Calculated properties

Within SevenNet-0 (machine-learned potential), Se substituting for O in AgAlO2 (P63/mmc) (1 in 16) is found to have a substitution energy E_sub of 4.1 eV.

Within DFT (PBEsol), W-site Ir in barium tungstate (BaWO4) (C2/c, monoclinic) (substituted fraction x = 1/4) is found to have a substitution energy E_sub of 8.2 eV.

In-site Mg (next to 1 P and 3 Sb) in In2Al3P3Sb2 (R3m, rhombohedral) (substituted fraction x = 1/8) was studied in SevenNet-l3i5 (machine-learned potential), where its substitution energy E_sub equals -0.8 eV.

Within HSE06 hybrid DFT, Ca-site Sr in CaTi2O4 (Cmcm, orthorhombic) (substituted fraction x = 1/6) is found to have a substitution energy E_sub of 0.6 eV.

Te-site Cl in ScSbTe (I4/mmm, tetragonal) (substituted fraction x = 1/10) was studied in DFT-LDA (remark: doubtful: it includes the strain energy of another functional's geometry), where its substitution energy E_sub equals -1.1 eV.

Within BEEF-vdW, Ni-site Pb in CaF2-type nickel disilicide (substituted fraction x = 1/16) is found to have a substitution energy E_sub of 5.9 eV.

Within r2SCAN+SOC, Sb-site Sn (next to 1 Al and 3 In) in In5AlAs4Sb2 (P1, triclinic) (substituted fraction x = 1/4) (remark: doubtful: it includes the strain energy of another functional's geometry) is found to have a substitution energy E_sub of 1.0 eV.

Al substituting for Ge in SrCd2Ge2 (I4/mmm) (1 in 10) was studied in PET-OMAD-S (machine-learned potential), where its substitution energy E_sub equals 0.0 eV.

Within r2SCAN meta-GGA, Sb-site Se in In2Al2As3Sb (P3m1, trigonal) (substituted fraction x = 1/4) (remark: doubtful) is found to have a substitution energy E_sub of -0.2 eV.

Bi substituting for Si (next to 5 Ir and 4 Ta) in TaIrSi (P21/m) (1 in 12) was studied in r2SCAN meta-GGA, where its substitution energy E_sub equals 4.8 eV.

In substituting for Ge (4-fold site) in Sr2MgAu4Ge3 (C222) (1 in 9) was studied in r2SCAN+D3(BJ), where its substitution energy E_sub equals -0.2 eV.

Within PET-OMat-S (machine-learned potential), Ga substituting for Pb (site 2 of 3) in Pb6CdTe7 (I4/mmm) (1 in 12) is found to have a substitution energy E_sub of 0.7 eV.

Within HSE06 hybrid DFT, Si-site Cu in γ-magnesium orthosilicate (substituted fraction x = 1/8) (remark: doubtful: it includes the strain energy of another functional's geometry) is found to have a substitution energy E_sub of 10.8 eV.

Within PET-MAD-S 1.6 (machine-learned potential), Mg-site Ag in NaMgSb (P4/nmm, tetragonal) (substituted fraction x = 1/16) is found to have a substitution energy E_sub of 1.1 eV.

Pb-site Bi in PbClBr (Pnma, orthorhombic) (substituted fraction x = 1/8) was studied in r2SCAN+rVV10 (remark: doubtful: it relaxed to a cell whose proportions differ from the given one's by over 8%), where its substitution energy E_sub equals 2.2 eV.

Bi-site Ru in eulytite-type bismuth germanate (substituted fraction x = 1/8) was studied in SevenNet-l3i5 (machine-learned potential), where its substitution energy E_sub equals 3.5 eV.

Within r2SCAN-L, Se-site Cr (site 2 of 2) in β-selenium dioxide (Pmc21, orthorhombic) (substituted fraction x = 1/8) (remark: doubtful: it includes the strain energy of another functional's geometry) is found to have a substitution energy E_sub of -2.6 eV.

Ba-site Rb in Ba2PbB6O12 (R-3, rhombohedral) (substituted fraction x = 1/4) was studied in DFT (PBEsol), where its substitution energy E_sub equals 4.1 eV.

Within HSE06 hybrid DFT, Ba-site Cs in Ba3Cr2S6 (R-3c, rhombohedral) (substituted fraction x = 1/12) (remark: not the ground state; doubtful: it includes the strain energy of another functional's geometry) is found to have a substitution energy E_sub of 3.7 eV.

Ge-site Al (site 1 of 5) in Sn5Ge5Si2 (P3m1, trigonal) (substituted fraction x = 1/15) was studied in HSE06 hybrid DFT (remark: doubtful), where its substitution energy E_sub equals 0.1 eV.

Within DFT-LDA, B-site F in AlB2-type scandium diboride (P6/mmm, hexagonal) (substituted fraction x = 1/16) (remark: doubtful: it includes the strain energy of another functional's geometry) is found to have a substitution energy E_sub of -0.1 eV.

Te-site Bi (site 1 of 2) in SrCa5Te6 (C2/m, monoclinic) (substituted fraction x = 1/18) was studied in r2SCAN+SOC (remark: doubtful: it includes the strain energy of another functional's geometry), where its substitution energy E_sub equals 2.7 eV.

O-site N in Cu6InO8 (I4/mmm, tetragonal) (substituted fraction x = 1/16) was studied in DFT (PBEsol), where its substitution energy E_sub equals 3.0 eV.

Hf-site Bi in HfAt4 (P-1, triclinic) (substituted fraction x = 1/6) was studied in r2SCAN+D3(BJ)-ATM (remark: doubtful: it includes the strain energy of another functional's geometry), where its substitution energy E_sub equals 3.0 eV.